Task: estimate the DFT-r2SCAN result for an In atom (with a share of the trapped electrons; neighbours O at 2.21, 2.26, 2.34 and 2.54 Å; nearest metal Ga at 3.19 Å; 1.75 Å from the defect) at an O vacancy (charge 0; the missing O was bonded to 1 In, 1 Ga and 1 Zn; nearest metals In at 1.8 Å, Ga at 2.5 Å, Zn at 2.6 Å, Zn at 2.7 Å and In at 3.3 Å) in non-crystalline In–Ga–Zn oxide with [In]:[Ga]:[Zn] = 3:2:1 (remark: not checked against measurements; a learned potential made the glass; it may ionize in a larger cell; with the core hole its sign may differ).
Answer: In 1s binding energy shift without final-state effects, relative to the In average in the defect-free film 0.16 eV and defect-induced initial-state shift in the In 1s binding energy of the same atom -0.09 eV